DFT results

Task: estimate the PET-OMAD-S (machine-learned potential) result for a 2D form of molybdenum(IV) sulfide (uniaxial ΔL/L$_{0}$ = -1.6% along the in-plane direction orthogonal to a shortest lattice vector) (remark: without LO-TO splitting).
Answer: highest zone-center phonon 465 cm⁻¹